1. Zn2MgSTeSe (C2): PBEsol electron band mass 0.13 m_0
2. scandium gallium aluminum nitride (Sc2GaAlN4) (P4/mmm), at 1.5 GPa: PBEsol (remark: without LO-TO splitting) ω_max(Γ) 729 cm-1